Formula  Space group  System  Method  Calculated band gap [eV]
Rb2NiH4  I4/mmm  -  sX-LDA  3.4
(001) Pd8Au3 surface  C2/m, No. 12  9.7 Å film  GGA-PBEsol  0.0